Computed values

At the PBEsol level, Sc$_{2}$HfZr$_{3}$Al$_{6}$ (C2) (remark: doubtful: it relaxed to a cell whose proportions differ from the given one's by over 8%) shows a DOS near E$_{F}$ (about ±0.4 eV) of 0.763 states/eV per atom and a relative energy taking the Imm2 atomic ordering with 33% unlike-species pairs as zero of -2.890 meV per atom.
At the PBEsol level, 5H-BaCrO$_{3}$ (remark: not the ground state) shows a DOS near E$_{F}$ (about ±0.4 eV) of 0.475 states/eV per atom, a spin polarization near the Fermi level of 82.80 % and a highest spin moment of any atom of 1.792 μB.